First-principles data

At the AM05 level, Sc6As2S (C2/m) (remark: doubtful: it includes the strain energy of another functional's geometry) shows an enthalpy of formation of -1.1 eV/atom.
According to DD-r2SCANH, Ir substituting for Si in reidite (ZrSiO4) (I41/a) (12.5% Ir) has a theoretical HOMO-LUMO energy gap ΔE_HL of 2.594 eV, a net μ_spin per cell of 1 Bohr magnetons and a largest atomic spin magnetic moment of 0.700 Bohr magnetons.
According to SevenNet-0 (machine-learned potential), monoclinic ordered ZnZr0.5Ti0.5SnO5 (Cm) has an arithmetic mean of the Voigt and Reuss shear moduli of 45.59 GPa, a Hill Young's modulus E_H of 123.5 GPa, a highest Γ-point phonon frequency of the simulation cell of 697.2 cm^-1, an alloy formation enthalpy from the Cm parent compounds Zn2ZrTi3O10 and Zn2ZrSn3O10 of 15.91 meV per atom, a Voigt-Reuss-Hill Poisson ratio ν_VRH of 0.354 and a longitudinal wave velocity of the polycrystalline aggregate of 6.232 km/s.
At the r2SCAN+rVV10 level, the Sc_{Cr} defect (12-fold site) in δ-Cr (1 in every 32 substituted) shows a density of states within about 0.4 eV of the Fermi energy of 0.838 states/eV per atom.